We ran r²SCAN shifted to the HSE06 gap on rhombohedral Bi₆O₈S (space group R3̄, no. 148) and found that its long-wavelength refractive index is 2.46, its ε∞ is 6.03, its real refractive index (589 nm) is 2.62, its Δn (long-wavelength limit) is 0.018, its birefringence value (Δn) at λ = 589 nm is 0.036 and its Vd is 11.
When triclinic barium vanadium oxide (Ba₂V₂O₇) (space group P1̄, no. 2) is calculated with r²SCAN shifted to the HSE06 gap, the long-wavelength refractive index is 1.96, the ε∞ is 3.82, the real refractive index (589 nm) is 2.00, the Δn (long-wavelength limit) is 0.061, the birefringence value (Δn) at λ = 589 nm is 0.068 and the Vd is 28.
When rhombohedral Ba₄BrIN₂ (space group R3̄m, no. 166) is calculated with r²SCAN+rVV10 shifted to the HSE06 gap, the long-wavelength refractive index is 2.26, the ε∞ is 5.09, the real refractive index (589 nm) is 2.45, the Δn (long-wavelength limit) is 0.008, the birefringence value (Δn) at λ = 589 nm is 0.022 and the direct-transition absorption onset at α = 1 × 10⁴ cm⁻¹ is 2.44 eV.
We ran r²SCAN shifted to the HSE06 gap on monoclinic potassium sodium fluoride (K₂Na₂F₅) (space group C2/m, no. 12) and found that its long-wavelength refractive index is 1.59, its ε∞ is 2.52, its real refractive index (589 nm) is 1.79, its Δn (long-wavelength limit) is 0.609, its birefringence value (Δn) at λ = 589 nm is 1.034 and its direct-transition absorption onset at α = 1 × 10⁴ cm⁻¹ is 2.64 eV.
We ran r²SCAN shifted to the HSE06 gap on Na5Li3Ti5O14 (space group P1) and found that its long-wavelength refractive index is 1.98, its ε∞ is 3.92, its real refractive index (589 nm) is 2.03, its Δn (long-wavelength limit) is 0.144, its birefringence value (Δn) at λ = 589 nm is 0.161 and its Vd is 27.
When monoclinic GeLi₅P₃ (space group P2₁/c, no. 14) is calculated with r²SCAN shifted to the HSE06 gap, the long-wavelength refractive index is 2.86, the ε∞ is 8.20, the real refractive index (589 nm) is 3.39, the Δn (long-wavelength limit) is 0.043, the birefringence value (Δn) at λ = 589 nm is 0.130 and the direct-transition absorption onset at α = 1 × 10⁴ cm⁻¹ is 2.03 eV.
When trigonal Br₂CLu₂ (space group P3̄m1, no. 164) is calculated with r²SCAN+rVV10 shifted to the HSE06 gap, the long-wavelength refractive index is 2.61, the ε∞ is 6.81, the real refractive index (589 nm) is 2.82, the Δn (long-wavelength limit) is 0.286, the birefringence value (Δn) at λ = 589 nm is 0.233 and the direct-transition absorption onset at α = 1 × 10⁴ cm⁻¹ is 1.81 eV.
We ran r²SCAN+U shifted to the HSE06 gap on trigonal barium manganese tin oxide (Ba₃MnSn₂O₉) (space group P3̄m1, no. 164) and found that its long-wavelength refractive index is 2.23, its ε∞ is 4.97, its real refractive index (589 nm) is 2.38, its Δn (long-wavelength limit) is 0.005, its birefringence value (Δn) at λ = 589 nm is 0.019 and its direct-transition absorption onset at α = 1 × 10⁴ cm⁻¹ is 2.68 eV.
We ran r²SCAN shifted to the HSE06 gap on monoclinic sodium copper oxide (NaCuO₂) (space group C2/m, no. 12) and found that its long-wavelength refractive index is 2.13, its ε∞ is 4.53, its real refractive index (589 nm) is 2.26, its Δn (long-wavelength limit) is 0.853, its birefringence value (Δn) at λ = 589 nm is 1.025 and its direct-transition absorption onset at α = 1 × 10⁴ cm⁻¹ is 2.95 eV.
When Cs2ZnSiS4 (space group Fddd) is calculated with r²SCAN+rVV10 shifted to the HSE06 gap, the long-wavelength refractive index is 1.96, the ε∞ is 3.82, the real refractive index (589 nm) is 2.01, the Δn (long-wavelength limit) is 0.099, the birefringence value (Δn) at λ = 589 nm is 0.110 and the Vd is 27.
When Rb4Mg3SnCl12 (space group Im-3m) is calculated with r²SCAN+rVV10 shifted to the HSE06 gap, the long-wavelength refractive index is 1.76, the ε∞ is 3.08, the real refractive index (589 nm) is 1.79, the Vd is 28, the direct-transition absorption onset at α = 1 × 10⁴ cm⁻¹ is 4.78 eV and the theoretical E_onset − Eg is 0.17 eV.
When monoclinic GeI₄Mn (space group C2/m, no. 12) is calculated with r²SCAN+U+rVV10 shifted to the HSE06 gap, the long-wavelength refractive index is 2.49, the ε∞ is 6.19, the real refractive index (589 nm) is 2.69, the Δn (long-wavelength limit) is 0.112, the birefringence value (Δn) at λ = 589 nm is 0.163 and the Vd is 9.2.
We ran r²SCAN+rVV10 shifted to the HSE06 gap on InVTe2O8 (space group P21/c) and found that its long-wavelength refractive index is 2.11, its ε∞ is 4.46, its real refractive index (589 nm) is 2.18, its Δn (long-wavelength limit) is 0.126, its birefringence value (Δn) at λ = 589 nm is 0.144 and its Vd is 23.
We ran r²SCAN shifted to the HSE06 gap on tetragonal calcium copper magnesium oxide (CaCuMg₁₄O₁₆) (space group P4/mmm, no. 123) and found that its long-wavelength refractive index is 1.76, its ε∞ is 3.10, its real refractive index (589 nm) is 1.84, its Δn (long-wavelength limit) is 0.227, its birefringence value (Δn) at λ = 589 nm is 0.383 and its direct-transition absorption onset at α = 1 × 10⁴ cm⁻¹ is 3.12 eV.
We ran r²SCAN+rVV10 shifted to the HSE06 gap on monoclinic silver zinc chloride (Ag₂Zn₂Cl₇) (space group C2/m, no. 12) and found that its long-wavelength refractive index is 2.88, its ε∞ is 8.31, its real refractive index (589 nm) is 1.54, its Δn (long-wavelength limit) is 1.567, its birefringence value (Δn) at λ = 589 nm is 0.401 and its direct-transition absorption onset at α = 1 × 10⁴ cm⁻¹ is 0.62 eV.
When tetragonal AtCu (space group I4/m, no. 87) is calculated with r²SCAN+rVV10 shifted to the HSE06 gap, the long-wavelength refractive index is 2.67, the ε∞ is 7.13, the real refractive index (589 nm) is 2.75, the Δn (long-wavelength limit) is 0.045, the birefringence value (Δn) at λ = 589 nm is 0.181 and the direct-transition absorption onset at α = 1 × 10⁴ cm⁻¹ is 1.21 eV.
When monoclinic sodium bismuth neptunium telluride (Na₃Bi₂NpTe₆) (space group C2/m, no. 12) is calculated with r²SCAN+rVV10 shifted to the HSE06 gap, the long-wavelength refractive index is 3.05, the ε∞ is 9.27, the real refractive index (589 nm) is 3.53, the Δn (long-wavelength limit) is 0.223, the birefringence value (Δn) at λ = 589 nm is 0.388 and the direct-transition absorption onset at α = 1 × 10⁴ cm⁻¹ is 2.46 eV.
We ran r²SCAN+rVV10 shifted to the HSE06 gap on C10H8N2O3S (space group P-1) and found that its long-wavelength refractive index is 1.86, its ε∞ is 3.45, its real refractive index (589 nm) is 1.93, its Δn (long-wavelength limit) is 0.526, its birefringence value (Δn) at λ = 589 nm is 0.637 and its Vd is 15.
We ran r²SCAN shifted to the HSE06 gap on tetragonal silver magnesium fluoride (Ag₃Mg₂F₇) (space group I4/mmm, no. 139) and found that its long-wavelength refractive index is 1.61, its ε∞ is 2.58, its real refractive index (589 nm) is 1.62, its Δn (long-wavelength limit) is 0.015, its birefringence value (Δn) at λ = 589 nm is 0.018 and its Vd is 49.
We ran r²SCAN+rVV10 shifted to the HSE06 gap on triclinic C₁₆H₁₁MnN₄O₃ (space group P1̄, no. 2) and found that its long-wavelength refractive index is 1.89, its ε∞ is 3.59, its real refractive index (589 nm) is 1.96, its Δn (long-wavelength limit) is 0.274, its birefringence value (Δn) at λ = 589 nm is 0.308 and its Vd is 19.
When monoclinic silver vanadium oxide (AgV₂O₆) (space group C2/c, no. 15) is calculated with r²SCAN shifted to the HSE06 gap, the long-wavelength refractive index is 2.31, the ε∞ is 5.34, the real refractive index (589 nm) is 2.26, the Δn (long-wavelength limit) is 0.289, the birefringence value (Δn) at λ = 589 nm is 0.384 and the direct-transition absorption onset at α = 1 × 10⁴ cm⁻¹ is 1.87 eV.
We ran r²SCAN shifted to the HSE06 gap on trigonal potassium bismuth protactinium oxide (K₃Bi₂PaO₉) (space group P3̄m1, no. 164) and found that its long-wavelength refractive index is 2.31, its ε∞ is 5.35, its real refractive index (589 nm) is 2.42, its Δn (long-wavelength limit) is 0.162, its birefringence value (Δn) at λ = 589 nm is 0.005 and its direct-transition absorption onset at α = 1 × 10⁴ cm⁻¹ is 1.26 eV.
When monoclinic thallium tin sulfide (Tl₄SnS₄) (space group P2₁/c, no. 14) is calculated with r²SCAN+rVV10 shifted to the HSE06 gap, the long-wavelength refractive index is 2.82, the ε∞ is 7.94, the real refractive index (589 nm) is 3.24, the Δn (long-wavelength limit) is 0.096, the birefringence value (Δn) at λ = 589 nm is 0.159 and the direct-transition absorption onset at α = 1 × 10⁴ cm⁻¹ is 2.31 eV.
When LiCrCl4 (space group Imma) is calculated with r²SCAN+U shifted to the HSE06 gap, the long-wavelength refractive index is 1.86, the ε∞ is 3.45, the real refractive index (589 nm) is 1.90, the Δn (long-wavelength limit) is 0.092, the birefringence value (Δn) at λ = 589 nm is 0.106 and the Vd is 24.